First-principles data

the reaction RuCl4* + Zn* → RuCl3* + ZnCl* on Ru(0001) by rev-vdW-DF2 (remark: this method missed its lab check; the saddle is only one stage's, and another may be higher; a lower path, on which other bonds change too, may exist; DFT didn't follow the whole path) → E$_{act}$ vs. separately adsorbed reactants 0.83 eV
reaction Mo((CH3)3CN)2* + O* → Mo(CH3C(CH2)(CH3)N)((CH3)3CN)* + OH* on Mo(111) by optB88-vdW//rev-vdW-DF2 (remark: the same calculation in rev-vdW-DF2 missed its lab check) → E$_{act}$ vs. separately adsorbed reactants 1.00 eV